When Sc3ZrFe8 (R3m) is calculated with DFT (r2SCAN), the average Bader volume of Sc is 11.1 Å³, the average Bader volume of Zr is 15.0 Å³ and the average Bader volume of Fe is 15.9 Å³.